crystal, symmetry, case, theory, result
TiCoCu2, P4mm, -, DFT (PBEsol), c-axis resistivity–mean free path product 41.53 10⁻¹⁶ Ω m²
ScTaSe2Te2, -, 2D slab, DFT (PBE), formation energy from the elements -0.9 eV/atom
Sc4Te2Se, R-3m, -, DFT (PBEsol), cell volume per atom 24 Å³/atom
Sn2GeSi5, Cm, "+2.4% uniaxial strain along [001], other dimensions held", DFT (PBEsol), average nearest-neighbor distance 2.462 Å; shortest bond length from Sn to its first coordination sphere 2.571 Å; maximum first-shell bond length around tin 2.710 Å